Task: estimate the ωB97M-V//ωB97X-D3(BJ) result for gaseous HfCl2(OH) (name: dichloro(hydroxo)hafnium).
Answer: contribution of hafnium 5d atomic orbitals to the molecular orbital holding the excess electron in the relaxed anion 46 %, contribution of hafnium 6s atomic orbitals to the molecular orbital holding the excess electron in the relaxed anion 45 %, share of the attached electron's orbital in the relaxed anion not accounted for by the isolated atoms' occupied shells 6 % and √⟨r²⟩ of the excess-electron orbital at the anion's equilibrium structure 2.1 Å

Q: What does ωB97M-V//ωB97X-D3(BJ) give for gaseous HfCl2(NH2) (name: amidodichlorohafnium)?
A: The contribution of hafnium 5d atomic orbitals to the molecular orbital holding the excess electron in the relaxed anion is 49 %, the contribution of hafnium 6s atomic orbitals to the molecular orbital holding the excess electron in the relaxed anion is 42 %, the share of the attached electron's orbital in the relaxed anion not accounted for by the isolated atoms' occupied shells is 6 % and the √⟨r²⟩ of the excess-electron orbital at the anion's equilibrium structure is 2.1 Å.

Task: estimate the ωB97M-V//ωB97X-D3(BJ) result for gaseous Hf(vinyl)Cl3 (name: trichloro(vinyl)hafnium).
Answer: contribution of hafnium 5d atomic orbitals to the molecular orbital holding the excess electron in the relaxed anion 63 %, contribution of hafnium 6s atomic orbitals to the molecular orbital holding the excess electron in the relaxed anion 14 %, contribution of chlorine 3p atomic orbitals to the molecular orbital holding the excess electron in the relaxed anion 7 %, contribution of carbon 2p atomic orbitals to the molecular orbital holding the excess electron in the relaxed anion 7 %, share of the attached electron's orbital in the relaxed anion not accounted for by the isolated atoms' occupied shells 9 % and √⟨r²⟩ of the excess-electron orbital at the anion's equilibrium structure 1.9 Å

Task: estimate the ωB97M-V//ωB97X-D3(BJ) result for gaseous Hf(SH)4 (name: tetrakis(sulfanyl)hafnium).
Answer: contribution of hafnium 5d atomic orbitals to the molecular orbital holding the excess electron in the relaxed anion 74 %, contribution of hydrogen 1s atomic orbitals to the molecular orbital holding the excess electron in the relaxed anion 12 %, share of the attached electron's orbital in the relaxed anion not accounted for by the isolated atoms' occupied shells 11 % and √⟨r²⟩ of the excess-electron orbital at the anion's equilibrium structure 1.8 Å

Q: What does ωB97M-V//ωB97X-D3(BJ) give for gaseous HfCl4(NHMe2) (name: tetrachloro(dimethylamine)hafnium)?
A: The contribution of hafnium 5d atomic orbitals to the molecular orbital holding the excess electron in the relaxed anion is 64 %, the contribution of hafnium 6s atomic orbitals to the molecular orbital holding the excess electron in the relaxed anion is 13 %, the contribution of chlorine 3p atomic orbitals to the molecular orbital holding the excess electron in the relaxed anion is 10 %, the share of the attached electron's orbital in the relaxed anion not accounted for by the isolated atoms' occupied shells is 12 % and the √⟨r²⟩ of the excess-electron orbital at the anion's equilibrium structure is 1.8 Å.

Task: estimate the ωB97M-V//ωB97X-D3(BJ) result for gaseous HfCpMe2 (name: (cyclopentadienyl)dimethylhafnium).
Answer: contribution of hafnium 5d atomic orbitals to the molecular orbital holding the excess electron in the relaxed anion 56 %, contribution of hafnium 6s atomic orbitals to the molecular orbital holding the excess electron in the relaxed anion 22 %, contribution of carbon 2p atomic orbitals to the molecular orbital holding the excess electron in the relaxed anion 12 %, share of the attached electron's orbital in the relaxed anion not accounted for by the isolated atoms' occupied shells 6 % and √⟨r²⟩ of the excess-electron orbital at the anion's equilibrium structure 2.3 Å

Q: What does ωB97M-V//ωB97X-D3(BJ) give for gaseous Hf(NCO)4 (name: tetrakis(isocyanato)hafnium)?
A: The contribution of hafnium 5d atomic orbitals to the molecular orbital holding the excess electron in the relaxed anion is 62 %, the contribution of hafnium 6s atomic orbitals to the molecular orbital holding the excess electron in the relaxed anion is 22 %, the contribution of carbon 2p atomic orbitals to the molecular orbital holding the excess electron in the relaxed anion is 5 %, the share of the attached electron's orbital in the relaxed anion not accounted for by the isolated atoms' occupied shells is 6 % and the √⟨r²⟩ of the excess-electron orbital at the anion's equilibrium structure is 1.9 Å.

Task: estimate the ωB97M-V//ωB97X-D3(BJ) result for gaseous HfCpCl3 (name: trichloro(cyclopentadienyl)hafnium).
Answer: contribution of hafnium 5d atomic orbitals to the molecular orbital holding the excess electron in the relaxed anion 50 %, contribution of carbon 2p atomic orbitals to the molecular orbital holding the excess electron in the relaxed anion 24 %, contribution of chlorine 3p atomic orbitals to the molecular orbital holding the excess electron in the relaxed anion 13 %, share of the attached electron's orbital in the relaxed anion not accounted for by the isolated atoms' occupied shells 12 % and √⟨r²⟩ of the excess-electron orbital at the anion's equilibrium structure 2.0 Å

Task: estimate the ωB97M-V//ωB97X-D3(BJ) result for gaseous HfCl2(NMe2) (name: dichloro(dimethylamido)hafnium).
Answer: contribution of hafnium 5d atomic orbitals to the molecular orbital holding the excess electron in the relaxed anion 49 %, contribution of hafnium 6s atomic orbitals to the molecular orbital holding the excess electron in the relaxed anion 43 %, share of the attached electron's orbital in the relaxed anion not accounted for by the isolated atoms' occupied shells 6 % and √⟨r²⟩ of the excess-electron orbital at the anion's equilibrium structure 2.1 Å

Q: What does ωB97M-V//ωB97X-D3(BJ) give for gaseous HfMe(NMe2) (name: (dimethylamido)(methyl)hafnium) (remark: more diffuse functions might bind the anion more)?
A: The contribution of hafnium 5d atomic orbitals to the molecular orbital holding the excess electron in the relaxed anion is 91 %, the share of the attached electron's orbital in the relaxed anion not accounted for by the isolated atoms' occupied shells is 7 % and the √⟨r²⟩ of the excess-electron orbital at the anion's equilibrium structure is 1.8 Å.

Task: estimate the ωB97M-V//ωB97X-D3(BJ) result for gaseous Hf(NCO)2 (name: bis(isocyanato)hafnium).
Answer: contribution of hafnium 5d atomic orbitals to the molecular orbital holding the excess electron in the relaxed anion 94 %, share of the attached electron's orbital in the relaxed anion not accounted for by the isolated atoms' occupied shells 6 % and √⟨r²⟩ of the excess-electron orbital at the anion's equilibrium structure 1.5 Å

Q: What does ωB97M-V//ωB97X-D3(BJ) give for gaseous Hf(CF3)Cl3 (name: trichloro(trifluoromethyl)hafnium)?
A: The contribution of hafnium 5d atomic orbitals to the molecular orbital holding the excess electron in the relaxed anion is 66 %, the contribution of hafnium 6s atomic orbitals to the molecular orbital holding the excess electron in the relaxed anion is 15 %, the contribution of chlorine 3p atomic orbitals to the molecular orbital holding the excess electron in the relaxed anion is 7 %, the share of the attached electron's orbital in the relaxed anion not accounted for by the isolated atoms' occupied shells is 9 % and the √⟨r²⟩ of the excess-electron orbital at the anion's equilibrium structure is 1.7 Å.